Computed values

## c-elemental silicon, manganese at a substitutional site (MnSi), charge +1, spin 1, about Td symmetry, nucleus: Si with 4 Si at 2.36 Å, 7.69 Å from the atom with the most spin, mean of 12 alike
PBEsol on HSE06 geometries results
remark: may be spin-contaminated; the isotropic part lacks core polarization
²⁹Si Fermi contact term: 0.58 MHz
²⁹Si anisotropic HFCC A_aniso (A∥ = A_iso + 2A_aniso): 0.49 MHz